DFT results

DFT (r2SCAN) predicts that an interstitial phosphorus atom in orthorhombic iridium monosilicide [Pnma, No. 62] (competing low-energy geometry, P_Si plus the kicked-out Si in an off-lattice position, P coordination: 6 Ir + 2 Si, d(P–nearest ideal Si site) = 0.14 Å) has a P vibrational energy ħω (lowest of three modes, frozen host lattice) of 35 meV, an intermediate ħω of the three localized P modes in a rigid host lattice of 45 meV and a ħω_max of the three P modes (fixed host) of 50 meV. DFT (r2SCAN) gives P migration by the interstitial mechanism in Ni3Si [Pm-3m] (on the way P takes a site of Ni and pushes that atom out, at the highest saddle for diffusion in three dimensions, P next to 8 Ni and 4 Si, host Ni displaced off the lattice sites) a P vibrational energy ħω (lowest of three modes, frozen host lattice) of 32 meV, an intermediate ħω of the three localized P modes in a rigid host lattice of 40 meV and a ħω_max of the three P modes (fixed host) of 50 meV.